DFT results

1. BaCa2Al2Si2(011) slab (#71): r2SCAN E_surf 0.9 J m-2
2. Pd4GaGe3(31-1) slab (#8): r2SCAN E_surf 0.9 J m-2
3. Sr2Bi2O5(100) slab (#11): r2SCAN E_surf 0.2 J m-2
4. V3Si2O8(120) slab (#64): r²SCAN+rVV10 (remark: may be polar) E_surf 1.8 J m-2
5. RbTb2Ag3Te5(131) slab (#63): r²SCAN+rVV10 E_surf 0.5 J m-2
6. Ti3MoIr2 (P-3m1), (12-32) surface: r2SCAN E_surf 3.0 J m-2
7. ZnB2C8N8(01-12) slab (#164): r²SCAN+rVV10 E_surf 0.3 J m-2
8. CaAs2S2F4(102) slab (#139): r2SCAN (remark: perhaps lowered by a distortion) E_surf 0.1 J m-2